First-principles data

DFT (r2SCAN) run on VTaC2 [R-3m] (remark: doubtful: it includes the strain energy of another functional's geometry) finished: energy of formation = -0.6 eV per atom
DFT (PBE) run on W2MoN3 [Cm], (0 1 0) surface plane, 8.6 Å film finished: work function = 4.4 eV
DFT (LDA) run on W2Mo2S5Se3 [Cm], sheet, 2 layers finished: theoretical smallest direct gap = 1.398 eV
DFT (PBE) run on HfTiSi2 [Pmn21], (1 0 0) surface plane, 7.4 Å film finished: surface energy = 1.9 J/m²
HSEsol run on cubic perovskite CsCdF3 [Pm-3m], O substituting for F, 4.17% O (remark: doubtful) finished: theoretical widest gap near the Fermi level = 2.877 eV
DFT (PBE) run on Cs6InAs3 [P21/m] (remark: doubtful) finished: hole mass (harmonic mean over directions) = 1.663 m_e
PW91 run on K4Pb2P2BrCl [Immm] finished: energy of formation = -0.6 eV per atom
Stillinger-Weber (force field) run on Hg2Zn3S4Se [Imm2] finished: bulk modulus = 75 GPa